First-principles data

Within DFT-r2SCAN, trigonal CaRhF6 (calcium rhodium fluoride) (space group No. 149) is found to have a mean spins with what they induce (Rh) of 1 μB.
Within r²SCAN+U, trigonal K3Mg2VF9 (potassium magnesium vanadium fluoride) (space group No. 164) is found to have a mean spins with what they induce (V) of 3 μB.
SrFe2I8 (space group C2/m) was studied in r²SCAN+U+rVV10, where its mean spins with what they induce (Fe) equals 5 μB.
HfMnP (space group Pnma) was studied in DFT-r2SCAN, where its mean spins with what they induce (Mn) equals 2.06 μB.
rhombohedral CoCr2TiO6 (cobalt chromium titanium oxide) (space group No. 146) was studied in DFT-r2SCAN, where its mean spins with what they induce (Co) equals 2.91 μB.
Within DFT-r2SCAN, tetragonal AgMn2InSe4 (silver manganese indium selenide) (space group No. 121) is found to have a mean spins with what they induce (Mn) of 4.88 μB.
orthorhombic CsGd2Ag3Te5 (cesium gadolinium silver telluride) (space group No. 63) was studied in r²SCAN+rVV10, where its mean spins with what they induce (Gd) equals 7 μB.
Within r²SCAN+rVV10, monoclinic RuHBrCl6 (space group No. 5) is found to have a mean spins with what they induce (Ru) of 2 μB.
Within DFT-r2SCAN, K3Ca2OsO6 (space group C2/m) is found to have a mean spins with what they induce (Os) of 3 μB.
Within DFT-r2SCAN, rhombohedral Ca2SrSbO6 (space group No. 148) is found to have a mean spins with what they induce (O) of 0.17 μB.
Within DFT-r2SCAN, monoclinic FeCsP2S7 (space group No. 5) is found to have a mean spins with what they induce (Fe) of 4.91 μB.
tetragonal BiGdOSe2 (space group No. 129) was studied in r²SCAN+rVV10, where its mean spins with what they induce (Gd) equals 7 μB.
monoclinic FeKB4O6F3 (space group No. 14) was studied in r²SCAN+U, where its mean spins with what they induce (Fe) equals 4 μB.
rhombohedral SrMnC2O6 (space group No. 148) was studied in r²SCAN+U, where its mean spins with what they induce (Mn) equals 5 μB.
monoclinic C5H9Cl4FeN2 (space group No. 4) was studied in r²SCAN+rVV10, where its mean spins with what they induce (Fe) equals 5 μB.
Within r²SCAN+rVV10, orthorhombic Ba2MnAlS5 (barium manganese aluminum sulfide) (space group No. 36) is found to have a mean spins with what they induce (Mn) of 4 μB.
tetragonal MnGa2S4 (manganese gallium sulfide) (space group No. 121) was studied in DFT-r2SCAN, where its mean spins with what they induce (Mn) equals 5 μB.
orthorhombic BaCoF5 (barium cobalt fluoride) (space group No. 19) was studied in r²SCAN+U, where its mean spins with what they induce (Co) equals 4 μB.
Within r²SCAN+U, monoclinic La2CuPtO6 (lanthanum copper platinum oxide) (space group No. 12) is found to have a mean spins with what they induce (Cu) of 1 μB.
monoclinic LuFe2O4 (lutetium iron oxide) (space group No. 12) was studied in DFT-r2SCAN, where its mean spins with what they induce (Fe) equals 4.36 μB.
orthorhombic TiCr2La2BaO9 (space group No. 65) was studied in DFT-r2SCAN, where its mean spins with what they induce (Cr) equals 2.93 μB.
monoclinic Ag2FeF6 (silver iron fluoride) (space group No. 12) was studied in DFT-r2SCAN, where its mean spins with what they induce (Fe) equals 3.98 μB.
Within r²SCAN+U+rVV10, orthorhombic Cs2MnBr4 (cesium manganese bromide) (space group No. 62) is found to have a mean spins with what they induce (Mn) of 5 μB.
tetragonal V4Zn5 intermetallic (space group No. 139) was studied in DFT-r2SCAN (remark: With all its spins parallel, the crystal lies 4.6 meV per spin above this order in r2SCAN, which is far less than in the model. So its spins don't follow the model, and none of these values can be relied on), where its mean spins with what they induce (V) equals 0.90 μB.